First-principles data

compound; case; theory; remark; result
α-cristobalite SiO₂(101) surface with 4.9 Si-CH₃ groups per nm²; F atom (bonded to Si of the surface) of reacted ClF3 (split into ClF (with no bond to the surface), CH3F (with CH3 from the slab, with no bond to the surface) and F (on Si)), coverage 0.61 per nm²; HSE06 ΔSCF on r2SCAN+rVV10 geometries; "not checked against measurements; other products may be lower"; F 1s core-level shift vs. the mean of the non-equivalent Cl-bonded F sites in gaseous ClF₃ -1.36 eV
bare (0001) surface of α-Al₂O₃; F atom (bonded to C, and to Al of the surface) of intact adsorbed CHF3, coverage 0.73 per nm²; PBEsol ΔSCF on r2SCAN+rVV10 geometries; not checked against measurements; F 1s core-level shift (CLS) from the line of F bound to C in gas-phase CHF₃ -0.50 eV
hydroxylated monoclinic HfO2(-111), with 2.3 terminal OH and 2.3 bridging OH per nm²; "F atom (bonded to W; F-W 1.86 Å) of intact adsorbed WF6, coverage 0.76 per nm²"; r2SCAN ΔSCF on r2SCAN+rVV10 geometries; not checked against measurements; "F 1s core-level shift (CLS) from the line of F bound to W in gas-phase WF₆ -3.42 eV; F 1s BE shift, initial-state part (reference: F bonded to W in gas-phase WF₆) -2.04 eV; F 1s core-level shift minus its initial-state part, relative to F bonded to W in gas-phase WF₆ -1.38 eV"